Calculated properties

## KAsOF₄ in P2₁/c
r2SCAN shifted to the HSE06 gap results
absorption threshold for vertical transitions at α = 10 μm⁻¹: 7.46 eV

## AuLaSrS₃ in Cmcm
r2SCAN+SOC results
undoped conductivity σ along lattice vector a divided by scattering time τ at 900 K: 5.6e-05 ×10¹⁸ per Ω m s
undoped electrical conductivity over relaxation time along the b axis at 900 K: 3.1e-05 ×10¹⁸ per Ω m s
σ_c/τ (undoped, 900 K): 3.4e-05 ×10¹⁸ per Ω m s

## Na₆OsO₈ in P-1
r2SCAN results
calculated E_g^dir: 0.28 eV
calculated E_gap with SO coupling: 0.22 eV

## amorphous Se-Sb-S-Si (23 at.% Sb, 7.1 at.% S and 6 at.% Si, balance Se)
a learned potential results
remark: the network and its density may be an artifact of the potential
average coordination number Z: 2.411

## GeAsSe in C2/m, F_Se
HSE06 results
transition level (+/−) above E_v: 0.37 eV
transition level (+/−) below E_c: 0.72 eV

## Ga₅PtIrLa in Imm2
r2SCAN results
electric field gradient (EFG) V_zz at iridium nuclei: 3.41 ×10²¹ V/m²
Ir quadrupolar asymmetry parameter η_Q: 0.94

## AuAgPd₄ in P2/c, Au-197 Moessbauer spectrometry
r2SCAN results
quadrupolar splitting for Au: 0.11 mm/s
electric field gradient (EFG) V_zz at gold nuclei: 1.04 ×10²¹ V/m²
Au quadrupolar asymmetry parameter η_Q: 0.23

## MgTi₂O₁₀P₂ in P2₁/c, Nb_Ti
r2SCAN with HSE06 band edges results
remark: further charges may be stable
donor level (+/0) above E_v: 4.18 eV
donor level (+/0) below E_c: 0.89 eV

## RhFe₄V in Cmmm
r2SCAN+SOC results
m_orb(Rh) for M ∥ c: 0.054 μB
orbital moment μ_L of Rh for b-axis magnetisation: 0.046 μB

## SnPd₄Mn in C2/m
r2SCAN+SOC results
Mn orbital magnetic moment (spin quantization axis along [0.84 1 0.35]): 0.015 μB
Mn orbital magnetic moment (spin quantization axis along [1 −0.22 0.03]): 0.016 μB

## Th7Os3 in P63mc
r2SCAN results
electric field gradient (EFG) V_zz at osmium nuclei: 22.4 ×10²¹ V/m²
Os quadrupolar asymmetry parameter η_Q: 0.90
size of the Os NMR quadrupolar coupling C_Q: 467 MHz
highest pure quadrupole resonance frequency of osmium: 263 MHz

## Pd₂Y₄O in I4/mmm
r2SCAN results
magnetic moment: 0.00 μB/atom

## rutile SnO₂, Tiᵢ, growth conditions giving the lowest defect formation energy
r2SCAN with HSE06 band edges results
remark: further charges may be stable
defect formation energy ΔH_D,q (q = +4, E_F = E_V): -5.88 eV
defect formation energy ΔH_D,q (q = +3, E_F = E_V): -3.75 eV

## Zn₂PtNi₅ in Cmmm
r2SCAN+SOC results
magnetocrystalline anisotropy constant: 0.073 MJ/m³
MCA energy: 0.0086 meV per magnetic atom

## SrRhPtGe2 in I-4m2
r2SCAN results
electric field gradient (EFG) V_zz at platinum nuclei: -1.04 ×10²¹ V/m²
Pt quadrupolar asymmetry parameter η_Q: 0.00

## Zn₄Mg₄Ba in P4₂/nmc
r2SCAN results
universal anisotropy: 10

## AuPt₂B in R-3m, Au-197 Moessbauer spectrometry
r2SCAN results
quadrupolar splitting for Au: -1.96 mm/s
electric field gradient (EFG) V_zz at gold nuclei: -18.4 ×10²¹ V/m²
Au quadrupolar asymmetry parameter η_Q: 0.00

## Co₃FeP₄ in Pm
r2SCAN results
universal anisotropy: 0.18

## RbSbBrF₃ in P-1, Sn_Sb, growth conditions giving the lowest defect formation energy
r2SCAN with HSE06 band edges results
remark: further charges may be stable
midgap formation energy: 0.52 eV

## YCoPd2Ga4 in R-3m
r2SCAN+SOC results
Co orbital magnetic moment (spin quantization axis along [0.50 1 0.08]): 0.063 μB

## YCuS2 in P212121
r2SCAN+SOC results
remark: The undoped crystal's own electrons and holes change the coefficient by 10 μV/K or more up to 10¹⁸ per cm³ at 900 K, and the second set's often at heavier doping and lower temperature too. Those values hang on the gap, and on giving electrons and holes the same relaxation time. r2SCAN usually makes a gap too narrow. HSE06 gives these bands a gap of 2.10 eV
undoped conductivity σ along lattice vector a divided by scattering time τ at 600 K: 2e-05 ×10¹⁸ per Ω m s
undoped electrical conductivity over relaxation time along the b axis at 600 K: 1.3e-05 ×10¹⁸ per Ω m s
σ_c/τ (undoped, 600 K): 8.5e-06 ×10¹⁸ per Ω m s

## Pd₁₄MnNb in P4/mmm
r2SCAN+SOC results
magnetocrystalline anisotropy constant: 0.094 MJ/m³
MCA energy: 0.14 meV per magnetic atom

## La₂Te₄O₁₁ in C2/c, electron carriers
r2SCAN+SOC results
maximum power factor divided by relaxation time at 600 K: 12 ×10¹⁰ W/(m K² s)

## Rb2CdNp3S8 in Cm
r2SCAN+rVV10 results
electric field gradient (EFG) V_zz at cadmium nuclei: 5.27 ×10²¹ V/m²
Cd quadrupolar asymmetry parameter η_Q: 0.73